Simulation summary

At the DFT (r2SCAN) level, Ti3Ru (space group No. 63) shows a lattice constant a of 6.453 Å, a lattice constant b of 8.957 Å, a lattice constant c of 4.315 Å, a density of 6.517 g/cm³ and a mean distance to the nearest neighbour of 2.642 Å.
According to DFT (LDA), V2Pt3 (space group No. 139) has a volume of 13.8 Å³/atom.
According to rSCAN, Ir3Co (space group Pm-3m) has a theoretical band gap of 0.00 eV.
At the DFT (LDA) level, CsYLuF7 (space group No. 38) (cell parameters taken from CsLuScF7) shows a theoretical band gap of 6.03 eV.